Nb2Zn3Ga (space group R-3m), Hf substituting for Nb, 1 in 8
functional: HSE06
density of states within about 0.4 eV of the Fermi level: 0.350 states/eV per atom

WC-type zirconium monotelluride, Sc substitutional on Zr, substitution level 1/18
functional: r2SCAN
density of states within about 0.4 eV of the Fermi level: 0.297 states/eV per atom